{"compound": "Sr3SnS4", "space_group": "No. 139", "method": "r²SCAN with spin–orbit coupling", "magnitude of the valence-band spin splitting [meV]": 0.00, "coefficient α of the SOC-induced valence-band spin splitting [eV Å]": 0.00, "conduction-electron spin splitting [meV]": 0.00, "spin-splitting parameter α of the conduction band [eV Å]": 0.00}
{"compound": "C14H13Cl2NO3", "space_group": "No. 2", "method": "r²SCAN with spin–orbit coupling", "magnitude of the valence-band spin splitting [meV]": 0.00, "coefficient α of the SOC-induced valence-band spin splitting [eV Å]": 0.00, "conduction-electron spin splitting [meV]": 0.00, "spin-splitting parameter α of the conduction band [eV Å]": 0.00}
{"compound": "HgIn2SnBr4", "space_group": "No. 12", "method": "r²SCAN with spin–orbit coupling", "magnitude of the valence-band spin splitting [meV]": 0.00, "coefficient α of the SOC-induced valence-band spin splitting [eV Å]": 0.00, "conduction-electron spin splitting [meV]": 0.00, "spin-splitting parameter α of the conduction band [eV Å]": 0.00}
{"compound": "Cd4SF6", "space_group": "No. 137", "method": "r²SCAN with spin–orbit coupling", "magnitude of the valence-band spin splitting [meV]": 0.00, "coefficient α of the SOC-induced valence-band spin splitting [eV Å]": 0.00, "conduction-electron spin splitting [meV]": 0.00, "spin-splitting parameter α of the conduction band [eV Å]": 0.00}
{"compound": "half-Heusler NbIrGe", "space_group": "No. 216", "method": "r²SCAN with spin–orbit coupling", "magnitude of the valence-band spin splitting [meV]": 0.00, "conduction-electron spin splitting [meV]": 0.00}
{"compound": "Fr2CdBr2Cl2", "space_group": "No. 139", "method": "r²SCAN with spin–orbit coupling", "magnitude of the valence-band spin splitting [meV]": 0.00, "coefficient α of the SOC-induced valence-band spin splitting [eV Å]": 0.00, "conduction-electron spin splitting [meV]": 0.00, "spin-splitting parameter α of the conduction band [eV Å]": 0.00}
{"compound": "ZnAsF5", "space_group": "C2/c", "method": "r²SCAN with spin–orbit coupling", "magnitude of the valence-band spin splitting [meV]": 0.00, "coefficient α of the SOC-induced valence-band spin splitting [eV Å]": 0.00, "conduction-electron spin splitting [meV]": 0.00, "spin-splitting parameter α of the conduction band [eV Å]": 0.00}
{"compound": "LiIO3", "space_group": "No. 33", "method": "r²SCAN with spin–orbit coupling", "magnitude of the valence-band spin splitting [meV]": 13, "conduction-electron spin splitting [meV]": 21, "spin-splitting parameter α of the conduction band [eV Å]": 0.19}
{"compound": "Rh2(SeO3)3", "space_group": "P63/m", "method": "r²SCAN with spin–orbit coupling", "magnitude of the valence-band spin splitting [meV]": 0.00, "coefficient α of the SOC-induced valence-band spin splitting [eV Å]": 0.00, "conduction-electron spin splitting [meV]": 0.00, "spin-splitting parameter α of the conduction band [eV Å]": 0.00}
{"compound": "ThSe2Br2", "space_group": "No. 12", "method": "r²SCAN with spin–orbit coupling", "magnitude of the valence-band spin splitting [meV]": 0.00, "coefficient α of the SOC-induced valence-band spin splitting [eV Å]": 0.00, "conduction-electron spin splitting [meV]": 0.00, "spin-splitting parameter α of the conduction band [eV Å]": 0.00}
{"compound": "C8H6ClNO2", "space_group": "No. 19", "method": "r²SCAN with spin–orbit coupling", "magnitude of the valence-band spin splitting [meV]": 0.00, "conduction-electron spin splitting [meV]": 0.00}
{"compound": "CsBaSbF6", "space_group": "No. 143", "method": "r²SCAN with spin–orbit coupling", "magnitude of the valence-band spin splitting [meV]": 2, "conduction-electron spin splitting [meV]": 60, "spin-splitting parameter α of the conduction band [eV Å]": 0.24}
{"compound": "Li2CeO3", "space_group": "No. 65", "method": "r²SCAN with spin–orbit coupling", "magnitude of the valence-band spin splitting [meV]": 0.00, "coefficient α of the SOC-induced valence-band spin splitting [eV Å]": 0.00, "conduction-electron spin splitting [meV]": 0.00, "spin-splitting parameter α of the conduction band [eV Å]": 0.00}
{"compound": "NaTaBr6", "space_group": "No. 148", "method": "r²SCAN with spin–orbit coupling", "magnitude of the valence-band spin splitting [meV]": 0.00, "coefficient α of the SOC-induced valence-band spin splitting [eV Å]": 0.00, "conduction-electron spin splitting [meV]": 0.00, "spin-splitting parameter α of the conduction band [eV Å]": 0.00}
{"compound": "C16H10F2O3", "space_group": "P-1", "method": "r²SCAN with spin–orbit coupling", "magnitude of the valence-band spin splitting [meV]": 0.00, "coefficient α of the SOC-induced valence-band spin splitting [eV Å]": 0.00, "conduction-electron spin splitting [meV]": 0.00, "spin-splitting parameter α of the conduction band [eV Å]": 0.00}
{"compound": "C14H13AgClN5O4", "space_group": "P21/m", "method": "r²SCAN with spin–orbit coupling", "magnitude of the valence-band spin splitting [meV]": 0.00, "coefficient α of the SOC-induced valence-band spin splitting [eV Å]": 0.00, "conduction-electron spin splitting [meV]": 0.00, "spin-splitting parameter α of the conduction band [eV Å]": 0.00}
{"compound": "ordered SrZr0.75Ti0.25O3", "space_group": "No. 2", "method": "r²SCAN with spin–orbit coupling", "magnitude of the valence-band spin splitting [meV]": 0.00, "coefficient α of the SOC-induced valence-band spin splitting [eV Å]": 0.00, "conduction-electron spin splitting [meV]": 0.00, "spin-splitting parameter α of the conduction band [eV Å]": 0.00}
{"compound": "Pb3Te2Cl2", "space_group": "No. 12", "method": "r²SCAN with spin–orbit coupling", "magnitude of the valence-band spin splitting [meV]": 0.00, "coefficient α of the SOC-induced valence-band spin splitting [eV Å]": 0.00, "conduction-electron spin splitting [meV]": 0.00, "spin-splitting parameter α of the conduction band [eV Å]": 0.00}
{"compound": "ZnTiF6", "space_group": "No. 225", "method": "r²SCAN with spin–orbit coupling", "magnitude of the valence-band spin splitting [meV]": 0.00, "coefficient α of the SOC-induced valence-band spin splitting [eV Å]": 0.00, "conduction-electron spin splitting [meV]": 0.00, "spin-splitting parameter α of the conduction band [eV Å]": 0.00}
{"compound": "KLaTeSe", "space_group": "R3m", "method": "r²SCAN with spin–orbit coupling", "magnitude of the valence-band spin splitting [meV]": 0.00, "conduction-electron spin splitting [meV]": 0.00, "spin-splitting parameter α of the conduction band [eV Å]": 0.05}
{"compound": "ordered Cs1.5Rb0.5CdCl4", "space_group": "No. 164", "method": "r²SCAN with spin–orbit coupling", "magnitude of the valence-band spin splitting [meV]": 0.00, "coefficient α of the SOC-induced valence-band spin splitting [eV Å]": 0.00, "conduction-electron spin splitting [meV]": 0.00, "spin-splitting parameter α of the conduction band [eV Å]": 0.00}
{"compound": "CaGe(BO3)2", "space_group": "No. 15", "method": "r²SCAN with spin–orbit coupling", "magnitude of the valence-band spin splitting [meV]": 0.00, "coefficient α of the SOC-induced valence-band spin splitting [eV Å]": 0.00, "conduction-electron spin splitting [meV]": 0.00, "spin-splitting parameter α of the conduction band [eV Å]": 0.00}
{"compound": "C10H16N4O2", "space_group": "No. 2", "method": "r²SCAN with spin–orbit coupling", "magnitude of the valence-band spin splitting [meV]": 0.00, "coefficient α of the SOC-induced valence-band spin splitting [eV Å]": 0.00, "conduction-electron spin splitting [meV]": 0.00, "spin-splitting parameter α of the conduction band [eV Å]": 0.00}
{"compound": "Li4Be3(PO4)3Cl", "space_group": "P-43n", "method": "r²SCAN with spin–orbit coupling", "magnitude of the valence-band spin splitting [meV]": 0.00, "conduction-electron spin splitting [meV]": 0.00}
{"compound": "MoSe2", "space_group": "No. 187", "method": "r²SCAN with spin–orbit coupling", "magnitude of the valence-band spin splitting [meV]": 0.00, "conduction-electron spin splitting [meV]": 5}
{"compound": "C9H12N2O3", "space_group": "P-1", "method": "r²SCAN with spin–orbit coupling", "magnitude of the valence-band spin splitting [meV]": 0.00, "coefficient α of the SOC-induced valence-band spin splitting [eV Å]": 0.00, "conduction-electron spin splitting [meV]": 0.00, "spin-splitting parameter α of the conduction band [eV Å]": 0.00}
{"compound": "CaY2SnO6", "space_group": "No. 146", "method": "r²SCAN with spin–orbit coupling", "magnitude of the valence-band spin splitting [meV]": 0.00, "conduction-electron spin splitting [meV]": 0.00}
{"compound": "Pb2Te3", "space_group": "No. 15", "method": "r²SCAN with spin–orbit coupling", "magnitude of the valence-band spin splitting [meV]": 0.00, "coefficient α of the SOC-induced valence-band spin splitting [eV Å]": 0.00, "conduction-electron spin splitting [meV]": 0.00, "spin-splitting parameter α of the conduction band [eV Å]": 0.00}
{"compound": "K2AgGeBr5", "space_group": "No. 36", "method": "r²SCAN with spin–orbit coupling", "magnitude of the valence-band spin splitting [meV]": 0.00, "coefficient α of the SOC-induced valence-band spin splitting [eV Å]": 0.12, "conduction-electron spin splitting [meV]": 4}
{"compound": "CaSnF4", "space_group": "No. 123", "method": "r²SCAN with spin–orbit coupling", "magnitude of the valence-band spin splitting [meV]": 0.00, "coefficient α of the SOC-induced valence-band spin splitting [eV Å]": 0.00, "conduction-electron spin splitting [meV]": 0.00, "spin-splitting parameter α of the conduction band [eV Å]": 0.00}
{"compound": "K2Pd(SO4)2", "space_group": "No. 2", "method": "r²SCAN with spin–orbit coupling", "magnitude of the valence-band spin splitting [meV]": 0.00, "coefficient α of the SOC-induced valence-band spin splitting [eV Å]": 0.00, "conduction-electron spin splitting [meV]": 0.00, "spin-splitting parameter α of the conduction band [eV Å]": 0.00}
{"compound": "Sr4Nb2O9", "space_group": "P1", "method": "r²SCAN with spin–orbit coupling", "magnitude of the valence-band spin splitting [meV]": 0.00, "conduction-electron spin splitting [meV]": 0.00}